the aqueous reaction H2O2 + H16O2Si10 (SMILES O[Si]1(O)[SiH]2[SiH2][SiH]3[SiH2][SiH]([SiH2]2)[SiH2][SiH]1[SiH2]3) → H2O + H16O3Si10 (SMILES O[Si]1(O)O[SiH]2[SiH2][SiH]3[SiH2][SiH]([SiH2]2)[SiH2][SiH]1[SiH2]3), undissociated molecules at 1 mol/L in pure water, no explicit solvent / DLPNO-CCSD(T)/CBS//B3LYP-D4 plus ωB97M-V/SMD solvation (remark: checked against only a few measurements) / ΔG of reaction (25 °C): -522.5 kJ/mol